We ran DFT-r2SCAN on monoclinic Ga2Ge3Lu2O14Si (C2/m) and found that its computed band gap is 2.4 eV.
We ran SevenNet-0 (machine-learned potential) on K3Cd2Cl7 (I4/mmm) and found that its lowest optical phonon frequency at Γ (imaginary shown as negative) is -31.45 cm-1.
We ran HSEsol+SOC on orthorhombic HgMg3S2Se2 (Pmm2) (remark: doubtful) and found that its harmonic mean of the directional hole effective masses is 0.720 m₀.
We ran BEEF-vdW on tetragonal Cu2FeI4 (I-42m) and found that its E_form is -0.3 eV per atom.
When tetragonal BiZr2 (I4/mmm) (in the unit cell of Ti2Bi) is calculated with DFT (LDA), the DOS near EF (about ±0.2 eV) is 0.828 states/eV per atom.
We ran DFT-PBEsol on AgCuSb (F-43m) and found that its atomic volume is 19 Å^3/atom.
We ran DFT-PBEsol on Hf4RhIn (P4/mmm) and found that its elastic stiffness coefficient c33 is 133.5 GPa, its elastic stiffness coefficient c44 is 82.79 GPa, its Poisson's ratio νH in the Hill approximation is 0.318, its polycrystalline longitudinal sound velocity is 3.901 km s⁻¹, its transverse elastic wave velocity in the polycrystal is 2.017 km s⁻¹ and its Debye characteristic temperature from elastic data is 248.0 K.
When rhombohedral NiPtSi4 (R-3m) is calculated with DFT-PBEsol, the bulk modulus B is 160 GPa.